1. molybdenum tungsten antimonide MoWSb2 (space group P-3m1): GGA-PBE mass density 9.993 g/cm³, mean distance to the closest neighbouring atom 2.732 Å, unit-cell parameter a 4.377 Å, unit-cell parameter c 5.241 Å, average nearest-neighbor distance at the 8-coordinate Mo site 2.792 Å
2. Fe2NF2Cl (space group Pmmm): GGA-PBEsol (remark: not the ground state) mass density 4.724 g/cm³, mean distance to the closest neighbouring atom 1.983 Å, unit-cell parameter a 2.921 Å, length of lattice vector b 3.805 Å, unit-cell parameter c 6.300 Å, average nearest-neighbor distance at the 4-coordinate Fe site 1.892 Å